- TiN, +1% [001] uniaxial strain: MEAM (force field) lowest optical phonon at the zone centre (negative if imaginary) 511.0 cm⁻¹
- Sn2SbTaO6 (I4/m): SevenNet-0 (machine-learned potential) lowest optical phonon at the zone centre (negative if imaginary) -199.7 cm⁻¹
- rhombohedral Nb₂CSi (R-3m, rhombohedral): PET-OMat-S (machine-learned potential) lowest optical phonon at the zone centre (negative if imaginary) 163.2 cm⁻¹
- monoclinic LuLaNa₂S₄ (C2/m, monoclinic): MACE-MPA-0 (machine-learned potential) lowest optical phonon at the zone centre (negative if imaginary) 71.71 cm⁻¹